{"compound": "TiRhPdCu", "space_group": "Pmmm", "system": "on the lattice of ZrRhPdCu", "method": "PBEsol", "N(E) within ~0.2 eV of E_F [states/eV per atom]": 0.324, "mean Fermi velocity ⟨v_F⟩ [10⁵ m/s]": 2.860, "orientationally averaged unscreened plasma frequency [eV]": 2.523, "direction-averaged ρλ [10⁻¹⁶ Ω m²]": 35.06}